We ran GGA-PBEsol on BaPtS (P63/mmc) (remark: without LO-TO splitting) and found that its highest optical phonon frequency at Γ is 165 cm⁻¹.
When BaSnZnSb$_2$ (Cmc2$_1$) (at 1 gigapascals) is calculated with HSE, the V/N is 31 Å^3/atom.
When In5Ga2P3As4 (R3m) is calculated with PET-MAD-S 1.6 (machine-learned potential), the compression modulus is 61 GPa.
We ran B1WC on aluminum vanadate (F$\bar{4}$3m) and found that its computed minimum direct band gap is 5.145 eV.
When Ag$_2$AsGaO$_4$ (P$\bar{3}$m1) is calculated with r²SCAN, the computed band-gap energy is 0.7 eV.
When Li6PO5I (F-43m) is calculated with r²SCAN+D4 (remark: doubtful), the orientationally averaged effective hole mass (harmonic average) is 3.498 m_0.
When CsMgSbCl$_6$ (P312) is calculated with GGA-PBEsol (remark: without LO-TO splitting), the highest optical phonon frequency at Γ is 295 cm⁻¹.
When BaInAlGe$_2$ (P3m1) is calculated with GGA-PBEsol, the V/N is 26 Å^3/atom.
When K$_2$InGaH$_4$ (Amm2) is calculated with GGA-PBEsol, the electron effective mass is 0.13 m_0.
We ran LDA on Pb3C2Ge (Cm) and found that its N(E) within ~0.4 eV of E$_F$ is 0.117 states/eV per atom.
We ran GGA-PBEsol on MgZnSeTe (R3m) and found that its orientationally averaged effective hole mass (harmonic average) is 0.249 m_0, its isotropic shear modulus μ (Hill approximation) is 18.16 GPa, its isotropic Young's modulus in the Voigt–Reuss–Hill (VRH) scheme is 48.41 GPa, its elastic stiffness c11 is 80.72 GPa and its elastic stiffness c12 is 36.74 GPa.
We ran GGA-PBEsol on Hf$_2$ZrN (Cmmm) (uniaxial strain ε = -1.2% along [010]) and found that its V/N is 17 Å^3/atom.
We ran HISS+SOC on TiTa$_2$W$_5$ (I4/mmm) and found that its computed band-gap energy is 0.0 eV.
When ZnInSn (P4/nmm) is calculated with GGA-PBEsol, the V/N is 24 Å^3/atom.
When Ca2Au2AsBi (P3m1) is calculated with optB88-vdW, the V/N is 25 Å^3/atom.
We ran r²SCAN+rVV10 on rock salt germanium monosulfide and found that its crystallographic density D$_x$ is 4.488 g/cm^3, its average nearest-neighbor distance is 2.685 Å, its unit-cell parameter a is 5.371 Å and its average Ge-site bond length (6 nearest neighbors) is 2.685 Å. Experiment gives GeS (amorphous) a density of 3.31 g/cm³.
When delafossite PdCoO$_2$ (uniaxial [1$\bar{1}$00] strain of +1.5%, laterally clamped) is calculated with GGA-PBEsol, the N(E) within ~0.2 eV of E$_F$ is 0.171 states/eV per atom, the mean Fermi speed is 5.031 10⁵ m/s, the strain energy is 2.301 meV per atom and the σ (uniaxial, tension positive) is 4.811 GPa.
We ran LDA on Pd$_2$NiSi$_6$ (P$\bar{3}$m1) and found that its computed band-gap energy is 0.0 eV.
We ran r²SCAN+D3(BJ) on SiS2-type beryllium chloride (remark: without LO-TO splitting) and found that its highest optical phonon frequency at Γ is 693 cm⁻¹.
We ran PET-OMat-S (machine-learned potential) on BeZnTe$_2$ (P3m1) (-0.75% biaxial strain parallel to (0001)) and found that its strain energy is 1.025 meV per atom and its mean in-plane stress σ$_∥$ (positive = tensile) is -0.844 GPa.
When InSbS$_3$ (C2/m) is calculated with HSE06+D3(BJ) (remark: without LO-TO splitting), the highest optical phonon frequency at Γ is 334 cm⁻¹.
We ran rVV10 on Ga$_2$S$_5$ (C2/m) and found that its electron effective mass is 0.29 m_0.
When Sc$_4$AsSbBi$_2$ (P2/m) is calculated with LDA, the N(E) within ~0.2 eV of E$_F$ is 0.202 states/eV per atom.
When V2Pd (P4/nmm) (at 6 GPa) is calculated with PET-OMat-S (machine-learned potential), the lowest zone-center optical phonon frequency (negative if imaginary) is 90.95 cm⁻¹.